Calculated properties

According to PBEsol, W₂Ta₃Ni [P4/mmm] has a density of states N(E) averaged over approximately EF ± 0.2 eV of 0.935 states/eV per atom, an isotropic shear modulus μ (Hill approximation) of 86.92 GPa, a VRH Young's modulus of 233.1 GPa, a ν_VRH of 0.341, a speed of sound (longitudinal, polycrystalline) of 4.598 km/s and a transverse sound velocity vt of the polycrystalline aggregate of 2.259 km/s.